Simulation summary

Formula & Case & Theory & Remark & A_iso(¹³⁹La) [MHz] & Lanthanum-139 axial hyperfine parameter b (with A∥ = a + 2b) [MHz] \\
\hline
hexagonal La₂O₃ & Al dopant on a La site next to an Y dopant on a La site (AlLa–YLa), charge -1, spin 1/2, about Cs symmetry, nucleus: La with 7 O at 2.37 to 2.82 Å, 5.21 Å from the atom with the most spin & DD-PBE0 on HSE06 geometries & the isotropic part lacks core polarization & -9.34 & 3.88 \\